Computed values

r2SCAN+DMFT at 600 K with no U on the anions, paramagnetic, from the conductivity under 0.5 eV predicts that Ni4ScIn6SnO16 [P2/m] (double counting: following, bands: r2scan, kelvin: 600, wavelength: 5000) has a ħω_p (DMFT, σ(ω) integrated from 0 to 0.5 eV) of 2.25 eV.
r2SCAN+DMFT at 600 K with a fixed double counting, paramagnetic, from the conductivity under 0.5 eV gives Y2Mn3Fe [R-3m] (double counting: fixed, bands: r2scan, kelvin: 600, wavelength: 5000) a ħω_p (DMFT, σ(ω) integrated from 0 to 0.5 eV) of 3.95 eV.